- Sn4C9Si3 [P3m1, no. 156], ε_biax = +2.4% in the (0001) plane, all other strains zero: rVV10 average nearest-neighbor distance 1.892 Å, minimum distance from Si to its nearest neighbors 1.873 Å, longest Si–neighbour distance in the first coordination sphere 1.945 Å
- CuAgBr2 [P3m1, no. 156], ε_biax = +1.5% in the (0001) plane, all other strains zero: GGA-PBE average nearest-neighbor distance 2.556 Å, minimum distance from Cu to its nearest neighbors 2.480 Å, longest Cu–neighbour distance in the first coordination sphere 2.554 Å
- PbTiSe2Te2, 2D form, in the unit cell of TiSnSe2Te2: r²SCAN average nearest-neighbor distance 2.673 Å, thickness between the outermost atoms 3.478 Å, average nearest-neighbor distance at the 6-coordinate Pb site 2.980 Å
- TiWSi2 [Pmc21, no. 26], +2% strain along [001], no Poisson relaxation: GGA-PBEsol average nearest-neighbor distance 2.487 Å, minimum distance from W to its nearest neighbors 2.512 Å, longest W–neighbour distance in the first coordination sphere 2.613 Å
- Ti2NiCoO6 [R3, no. 146], strained +2.25% in shear between [1-100] and [11-20]: GGA-PBE average nearest-neighbor distance 1.915 Å, minimum distance from Ni to its nearest neighbors 2.047 Å, longest Ni–neighbour distance in the first coordination sphere 2.112 Å
- TiSnS2Se2 [P2/m], -3% biaxial strain in the (100) plane, other dimensions held: PBE+D3(BJ) average nearest-neighbor distance 2.486 Å, minimum distance from Sn to its nearest neighbors 2.538 Å, longest Sn–neighbour distance in the first coordination sphere 2.686 Å
- NiCo2FeB4 [Pm, no. 6], ε_biax = +2% in the (010) plane, all other strains zero: DFT-LDA average nearest-neighbor distance 1.952 Å, minimum distance from Co to its nearest neighbors 2.046 Å, longest Co–neighbour distance in the first coordination sphere 2.150 Å
- GaCuF4 [Cmmm, no. 65]: GGA-PBEsol (remark: doubtful) average nearest-neighbor distance 1.970 Å, unit-cell parameter a 6.730 Å, average nearest-neighbor distance at the 6-coordinate Ga site 1.962 Å
- ordered CrI0.5Br2.5, 2D form, under an in-plane biaxial strain of -2%: GGA-PBEsol average nearest-neighbor distance 2.492 Å, thickness between the outermost atoms 3.075 Å, minimum distance from Cr to its nearest neighbors 2.467 Å, longest Cr–neighbour distance in the first coordination sphere 2.656 Å
- Cu3Ni [C2/m, no. 12], ε_biax = +2.25% in the (001) plane, all other strains zero: GGA-PBEsol average nearest-neighbor distance 2.506 Å, minimum distance from Cu to its nearest neighbors 2.498 Å, longest Cu–neighbour distance in the first coordination sphere 2.562 Å
- Ga2Pt4CuRe [R-3m, no. 166]: GGA-PBEsol average nearest-neighbor distance 2.564 Å, unit-cell parameter a 4.299 Å, average nearest-neighbor distance at the 8-coordinate Cu site 2.591 Å
- PbZnTe2, sheet, +0.5% biaxial strain in its plane: GGA-PBE average nearest-neighbor distance 2.816 Å, thickness between the outermost atoms 5.231 Å, minimum distance from Te to its nearest neighbors 2.614 Å, longest Te–neighbour distance in the first coordination sphere 3.024 Å